{"formula": "amorphous InGaZnO4", "case": "Zn atom (bonded to 4 O; 3.19 Å from the defect) at an O vacancy (charge +2; the missing O was bonded to 1 In, 1 Ga and 1 Zn; nearest metals Zn at 2.3 Å, In at 2.6 Å, Ga at 2.7 Å, Zn at 3.2 Å and In at 3.4 Å)", "xc": "HSE06 on r2SCAN geometries", "remark": "such values missed their lab check; a learned potential made the glass; the sign means little, as η is near 1", "quadrupole coupling C_Q of ⁶⁷Zn [MHz]": -24.2}
{"formula": "amorphous In-Ga-Zn oxide (In:Ga:Zn = 1:1:4)", "case": "Zn atom (bonded to 4 O; 3.43 Å from the defect) at an O vacancy (charge +2; the missing O was bonded to 2 In and 2 Zn; nearest metals Zn at 2.4 Å, In at 2.4 Å, In at 2.4 Å, Zn at 2.9 Å and Zn at 3.4 Å)", "xc": "r2SCAN meta-GGA", "remark": "such values missed their lab check; a learned potential made the glass", "quadrupole coupling C_Q of ⁶⁷Zn [MHz]": 6.8, "field-gradient asymmetry η": 0.39}
{"formula": "amorphous InZnO_x (In/Zn = 1/1)", "case": "Zn atom (bonded to 4 O; 3.86 Å from the defect) at an O vacancy (charge 0; the missing O was bonded to 2 In and 1 Zn; nearest metals Zn at 1.7 Å, In at 1.7 Å, In at 2.1 Å, In at 3.2 Å and In at 3.4 Å)", "xc": "r2SCAN meta-GGA", "remark": "such values missed their lab check; a learned potential made the glass", "quadrupole coupling C_Q of ⁶⁷Zn [MHz]": 31.6, "field-gradient asymmetry η": 0.08}
{"formula": "amorphous indium gallium zinc oxide with an atomic ratio of In:Ga:Zn = 3:1:2", "case": "Zn atom (bonded to 4 O; 3.46 Å from the defect) at an O vacancy holding one H (charge +1; as H on metal; the missing O was bonded to 2 In and 2 Zn; nearest metals Zn at 1.9 Å, In at 2.1 Å, In at 2.9 Å, Zn at 3.1 Å and Ga at 3.1 Å)", "xc": "LAK on r2SCAN geometries", "remark": "such values missed their lab check; a learned potential made the glass", "quadrupole coupling C_Q of ⁶⁷Zn [MHz]": -10.7}